First-principles data

- substrate-free Hf0.5Zr0.5O2 film with a thickness of 6 cation layers, cut parallel to the (001) plane of the polar Pca21 crystal, polar axis c, Hf and Zr in alternate planes, 1×2 cell, with 2 × (OH⁻ added on the positive face and H⁺ added on the negative face), doped with 1 Ge for Hf per 53 Å² cell, dopants in the middle layers: r2SCAN+rVV10 (remark: not checked against measurements; sensitive to the arrangement of H; its sign can depend on which middle layer the dopants took) E_vac offset change vs. undoped film (P+ face minus P− face) 0.47 eV
- amorphous In2O3 (a-In2O3), O atom (bonded to 4 In; 3.39 Å from the defect) at interstitial H (charge +1; as a hydroxyl; nearest metals In at 2.7 Å, In at 2.8 Å, In at 3.1 Å, In at 3.2 Å and In at 3.2 Å): LAK on r2SCAN geometries (remark: such values missed their lab check; a learned potential made the glass; includes a lasting rearrangement of the glass) ¹⁷O quadrupolar coupling constant C_Q 2.71 MHz